1. Si0.5Ge0.5(100)-(2×1), with one H on each dimer atom, after replacing 4.9 H per nm² by I, reaction H(surface) + 1/2 I2(g) → I(surface) + 1/2 H2(g), 1.23 nm² cell: HSE06//r2SCAN+rVV10 (remark: r2SCAN+rVV10 missed its lab check on metals; one random arrangement of the alloy) mean reaction energy between zero coverage and this coverage -0.74 eV
2. bromine-modified amorphous InGaZnO₄ (bare starting surface, 3.4 substitutions/nm², each replacing one O with 2 Br), reaction O(surface) + 2 HBr(g) → 2 Br(surface) + H2O(g), surface area of 1.16 nm² per cell: r2SCAN+rVV10 (remark: not checked against measurements; a rebuilt layer, which a real surface needn't reach; one patch of a glass that a learned potential made) mean reaction energy between zero coverage and this coverage -2.88 eV, mean energy change of the reaction on going from 1.7 nm⁻² to this coverage -2.56 eV
3. initially bare Al(111), after adsorbing 21.8 O per nm², reaction O(g) → O(surface), 0.83 nm² cell: rev-vdW-DF2//r2SCAN+rVV10 (remark: r2SCAN+rVV10 missed its lab check; a rebuilt layer, which a real surface needn't reach) mean reaction energy between zero coverage and this coverage -8.02 eV
4. AlN(10-10), with one OH on each top Al and one H on each top N, after replacing 1.1 OH per nm² by Cl, reaction OH(surface) + HCl(g) → Cl(surface) + H2O(g), surface area of 0.93 nm² per cell: HSE06//r2SCAN+rVV10 (remark: not checked against measurements; the starting surface has a lower form) mean reaction energy between zero coverage and this coverage -0.18 eV